Ba2TiTaO6 [P4/mmm] | DFT-LDA (remark: doubtful: it includes the strain energy of another functional's geometry) | formation energy -3.44 eV per atom